Simulation summary

Within r²SCAN, an O atom (bonded to 1 In, 1 Ga and 1 Zn; 3.69 Å from the defect) at an O vacancy (charge +2; the missing O was bonded to 1 Ga and 2 Zn; nearest metals Zn at 2.1 Å, Zn at 3.1 Å, Zn at 3.3 Å, Zn at 3.4 Å and In at 3.4 Å) in amorphous InGaZnO4 of low density (5.24 g/cm³) (remark: such values missed their lab check; a learned potential made the glass; includes a lasting rearrangement of the glass) is found to have a quadrupole coupling C_Q of ¹⁷O of 4.53 MHz and a field-gradient asymmetry η of 0.52.